DFT results

Compound & System & Method & Remark & Result \\
\hline
low-cristobalite SiO$_{2}$(101) with surface Si–CH$_{3}$ species at an areal density of 4.9 nm⁻² & surface C atom (bonded to 3 H, and to C of the adsorbate; 1.8 Å above the adsorbate-free surface's top heavy atom) beside reacted acetylacetone (enol) (turned into C6H11O2 (with CH3 from the slab, on Si)), coverage 0.61 per nm² & r2SCAN on r2SCAN+rVV10 geometries & other products may be lower & ground-state partial charge on C from Bader analysis -0.02 e; Bader charge of C with the core hole (hole charge included) -1.11 e \\
bare (0001)-oriented ruthenium surface & C atom (in C5H7CuO2; bonded to 3 H and C; C-C 1.50 Å) of the adsorbed product of the step Cu(acac)2 → Cu(acac)* + acac*, coverage 0.99 per nm² & r2SCAN on r2SCAN+rVV10 geometries & the product may have lower forms & ground-state partial charge on C from Bader analysis -0.03 e; Bader charge of C with the core hole (hole charge included) -1.14 e; Bader electrons gained by the adsorbate upon core-hole creation (overestimates the charge transfer) 0.73 \\